{"compound": "Cu₂MgSiSe₂S₂", "space_group": "Fmm2", "system": "N_{S} center, at the allowed chemical potentials that minimize its formation energy", "method": "r²SCAN with HSE06 band edges", "ΔHf (EF = E_VBM + Eg/2) [eV]": 1.95}
{"compound": "NaBa4Sb3O12", "space_group": "Im-3m", "system": "Ba vacancy, in the growth that favours it most", "method": "r²SCAN with HSE06 band edges", "ΔHf (EF = E_VBM + Eg/2) [eV]": 2.88}
{"compound": "HgRh₂Se₄", "space_group": "Fd3̄m", "system": "Ni_{Rh} center, at the allowed chemical potentials that minimize its formation energy", "method": "r²SCAN with HSE06 band edges", "ΔHf (EF = E_VBM + Eg/2) [eV]": 0.40}
{"compound": "Sr₆SeS₅", "space_group": "C2/m", "system": "Va_{S} center, 4g position, fractional coordinates 0, 0.33, 0, growth environment where the defect forms most readily", "method": "r²SCAN+rVV10 with HSE06 band edges", "remark": "further charges may be stable", "ΔHf (EF = E_VBM + Eg/2) [eV]": -0.70}